DFT results

r2SCAN meta-GGA run on Ge3Sc5 [P63/mcm] finished: spin polarization P of the electric current (P < 0 for minority spin) = 0.0 %, min. plasma freq. over all directions = 1.66 eV, intraband plasma frequency maximised over crystal directions = 1.74 eV, ρ × λ = 36.0 10⁻¹⁶ Ω m², ρ_0λ along the optimal transport axis = 29.3 10⁻¹⁶ Ω m², ρλ along the worst axis = 40.6 10⁻¹⁶ Ω m²
r2SCAN meta-GGA run on AgS2Y [P21/c] finished: E_form = -1.56 eV/atom